- gaseous MoCl(PMe3)2, name: chlorobis(trimethylphosphine)molybdenum: r2SCAN-D4//ωB97X-D3(BJ) (remark: not checked against measurements) vertical ionisation energy (VIE) 5.41 eV, adiabatic IP 5.10 eV, electron affinity at the fixed neutral geometry 0.30 eV, EA_ad 0.58 eV, vertical photodetachment energy of the anion 0.81 eV
- gaseous RhMe3, name: trimethylrhodium: B2GP-PLYP-D3(BJ)//ωB97X-D3(BJ) (remark: not checked against measurements) vertical ionisation energy (VIE) 8.03 eV, adiabatic IP 7.86 eV, EA_ad 0.22 eV, vertical photodetachment energy of the anion 1.81 eV
- gaseous W(tBu)F5, name: (tert-butyl)pentafluorotungsten: B2GP-PLYP-D3(BJ)//ωB97X-D3(BJ) (remark: not checked against measurements) vertical ionisation energy (VIE) 10.28 eV, adiabatic ionization potential (cation consists of loosely bound fragments) 8.21 eV, electron affinity at the fixed neutral geometry 2.13 eV, EA_ad 2.70 eV, vertical photodetachment energy of the anion 3.23 eV
- gaseous SiH(NsBu2), name: (di-sec-butylamido)hydridosilicon: PBE0-D3(BJ)//ωB97X-D3(BJ) (remark: not checked against measurements) vertical ionisation energy (VIE) 7.92 eV, adiabatic IP 7.30 eV
- gaseous SbBr2(NH2), name: amidodibromoantimony: B2GP-PLYP-D3(BJ)//ωB97X-D3(BJ) (remark: not checked against measurements) vertical ionisation energy (VIE) 9.74 eV, adiabatic IP 9.17 eV, electron affinity at the fixed neutral geometry 0.28 eV, EA_ad 1.78 eV, vertical photodetachment energy of the anion 2.89 eV
- gaseous LaBr, name: lanthanum monobromide: CCSD(T)//ωB97X-D3(BJ) (remark: a ground state's spin is unsure; not a one-electron transition, so may not be a spectrum's first strong band) vertical ionisation energy (VIE) 5.75 eV
- gaseous V(OH)2, name: dihydroxovanadium: r2SCAN-D4//ωB97X-D3(BJ) (remark: not checked against measurements) vertical ionisation energy (VIE) 7.84 eV, adiabatic IP 7.68 eV, electron affinity at the fixed neutral geometry 0.06 eV
- gaseous AuCl2, name: gold dichloride: CCSD(T)//ωB97X-D3(BJ) (remark: not checked against measurements) vertical ionisation energy (VIE) 10.83 eV, electron affinity at the fixed neutral geometry 4.48 eV, EA_ad 4.57 eV, vertical photodetachment energy of the anion 4.78 eV
- gaseous SnH2Et, name: ethyldihydridotin: ωB97M-V//ωB97X-D3(BJ) (remark: not checked against measurements) vertical ionisation energy (VIE) 7.74 eV, adiabatic IP 6.97 eV, electron affinity at the fixed neutral geometry 1.14 eV, EA_ad 1.74 eV, vertical photodetachment energy of the anion 2.14 eV
- gaseous Sr(O2CH), name: (formato)strontium: PBE0-D3(BJ)//ωB97X-D3(BJ) (remark: not checked against measurements) vertical ionisation energy (VIE) 5.29 eV, adiabatic IP 5.16 eV, electron affinity at the fixed neutral geometry 0.74 eV, EA_ad 0.77 eV, vertical photodetachment energy of the anion 0.84 eV
- gaseous AsH(NHMe)2, name: bis(methylamino)arsine: r2SCAN-D4//ωB97X-D3(BJ) (remark: not checked against measurements) vertical ionisation energy (VIE) 8.06 eV, adiabatic IP 7.59 eV
- gaseous SbOF2, name: difluorooxoantimony: CCSD(T)//ωB97X-D3(BJ) (remark: not checked against measurements) vertical ionisation energy (VIE) 11.67 eV, electron affinity at the fixed neutral geometry 3.60 eV, EA_ad 3.96 eV, vertical photodetachment energy of the anion 4.31 eV
- gaseous SiMe3(Me-amd), name: (N,N'-dimethylacetamidinato)trimethylsilane: PBE0-D3(BJ)//ωB97X-D3(BJ) (remark: not checked against measurements) vertical ionisation energy (VIE) 7.61 eV, adiabatic IP 7.27 eV
- gaseous WO(OMe)2, name: dimethoxooxotungsten: r2SCAN-D4//ωB97X-D3(BJ) (remark: not checked against measurements) vertical ionisation energy (VIE) 7.13 eV, adiabatic IP 6.99 eV, EA_ad 0.49 eV, vertical photodetachment energy of the anion 0.99 eV
- gaseous PHF2, name: difluorophosphine: PBE0-D3(BJ)//ωB97X-D3(BJ) vertical ionisation energy (VIE) 10.80 eV
- gaseous [NbCl5]2, name: niobium pentachloride dimer: B2GP-PLYP-D3(BJ)//ωB97X-D3(BJ) (remark: not checked against measurements) vertical ionisation energy (VIE) 10.77 eV, adiabatic IP 9.71 eV, electron affinity at the fixed neutral geometry 3.11 eV, EA_ad 3.58 eV, vertical photodetachment energy of the anion 3.80 eV
- gaseous GaMe(NMe2)2, name: bis(dimethylamido)(methyl)gallium: B2GP-PLYP-D3(BJ)//ωB97X-D3(BJ) vertical ionisation energy (VIE) 7.45 eV
- gaseous IrCl(CO)3, name: tricarbonylchloroiridium: r2SCAN-D4//ωB97X-D3(BJ) (remark: not checked against measurements) vertical ionisation energy (VIE) 9.18 eV, adiabatic IP 9.09 eV, electron affinity at the fixed neutral geometry 1.51 eV, EA_ad 1.83 eV, vertical photodetachment energy of the anion 1.97 eV
- gaseous TeMeCl, name: chloro(methyl)tellurium: ωB97M-V//ωB97X-D3(BJ) (remark: not checked against measurements) vertical ionisation energy (VIE) 8.38 eV, adiabatic IP 8.32 eV, electron affinity at the fixed neutral geometry 0.33 eV, EA_ad 1.48 eV, vertical photodetachment energy of the anion 2.56 eV
- gaseous GeFCl2, name: dichlorofluorogermyl radical: r2SCAN-D4//ωB97X-D3(BJ) (remark: not checked against measurements) vertical ionisation energy (VIE) 10.09 eV, adiabatic IP 8.99 eV, electron affinity at the fixed neutral geometry 2.77 eV, EA_ad 3.69 eV, vertical photodetachment energy of the anion 4.28 eV
- gaseous IrMeCl, name: chloro(methyl)iridium: PBE0-D3(BJ)//ωB97X-D3(BJ) (remark: not checked against measurements; a ground state's spin is unsure; not a one-electron transition, so may not be a spectrum's first strong band) vertical ionisation energy (VIE) 8.66 eV
- gaseous Sc(SH)2, name: bis(sulfanyl)scandium: ωB97M-V//ωB97X-D3(BJ) (remark: not checked against measurements) vertical ionisation energy (VIE) 7.16 eV, adiabatic IP 6.77 eV, electron affinity at the fixed neutral geometry 1.36 eV, EA_ad 1.46 eV, vertical photodetachment energy of the anion 1.47 eV
- gaseous SnH2Me, name: dihydrido(methyl)tin: B2GP-PLYP-D3(BJ)//ωB97X-D3(BJ) (remark: not checked against measurements) vertical ionisation energy (VIE) 7.89 eV, adiabatic IP 7.06 eV, electron affinity at the fixed neutral geometry 1.07 eV, EA_ad 1.68 eV, vertical photodetachment energy of the anion 2.12 eV
- gaseous TiCl(OH)2, name: chlorodihydroxotitanium: B2GP-PLYP-D3(BJ)//ωB97X-D3(BJ) (remark: not checked against measurements) vertical ionisation energy (VIE) 8.10 eV, adiabatic IP 7.85 eV, electron affinity at the fixed neutral geometry 0.30 eV
- gaseous GeCl2(NEtMe), name: dichloro(ethylmethylamido)germanium: r2SCAN-D4//ωB97X-D3(BJ) (remark: not checked against measurements) vertical ionisation energy (VIE) 8.01 eV, electron affinity at the fixed neutral geometry 1.94 eV, EA_ad 2.83 eV, vertical photodetachment energy of the anion 3.48 eV
- gaseous GaMe(OAc), name: (acetato)(methyl)gallium: CCSD(T)//ωB97X-D3(BJ) (remark: not checked against measurements) vertical ionisation energy (VIE) 7.60 eV, adiabatic IP 6.35 eV, electron affinity at the fixed neutral geometry 0.95 eV, EA_ad 1.52 eV, vertical photodetachment energy of the anion 2.19 eV
- gaseous HONO, name: nitrous acid: B2GP-PLYP-D3(BJ)//ωB97X-D3(BJ) vertical ionisation energy (VIE) 11.64 eV, adiabatic IP 10.77 eV, EA_ad 0.40 eV
- gaseous Hf(SH), name: (sulfanyl)hafnium: B2GP-PLYP-D3(BJ)//ωB97X-D3(BJ) (remark: not checked against measurements; spin-contaminated; the neutral has a lower form) vertical ionisation energy (VIE) 6.72 eV, adiabatic IP 6.64 eV, electron affinity at the fixed neutral geometry 0.51 eV, adiabatic EA with rearrangement of the anion 2.83 eV
- gaseous SiMeF, name: fluoro(methyl)silicon: CCSD(T)//ωB97X-D3(BJ) (remark: not checked against measurements) vertical ionisation energy (VIE) 9.18 eV, adiabatic IP 8.86 eV, electron affinity at the fixed neutral geometry 0.24 eV, vertical photodetachment energy of the anion 0.48 eV
- gaseous SnMe2Br, name: bromodimethyltin: ωB97M-V//ωB97X-D3(BJ) (remark: not checked against measurements) vertical ionisation energy (VIE) 7.85 eV, adiabatic IP 6.91 eV, electron affinity at the fixed neutral geometry 1.65 eV, EA_ad 2.37 eV, vertical photodetachment energy of the anion 2.80 eV
- gaseous WFCl5, name: pentachlorofluorotungsten: B2GP-PLYP-D3(BJ)//ωB97X-D3(BJ) (remark: not checked against measurements) vertical ionisation energy (VIE) 11.24 eV, adiabatic IP 10.26 eV, electron affinity at the fixed neutral geometry 3.73 eV, EA_ad 3.97 eV, vertical photodetachment energy of the anion 4.08 eV
- gaseous MoF4Cl2, name: dichlorotetrafluoromolybdenum: B2GP-PLYP-D3(BJ)//ωB97X-D3(BJ) (remark: not checked against measurements) vertical ionisation energy (VIE) 12.26 eV, adiabatic IP 10.99 eV, electron affinity at the fixed neutral geometry 3.97 eV, EA_ad 4.36 eV, vertical photodetachment energy of the anion 4.50 eV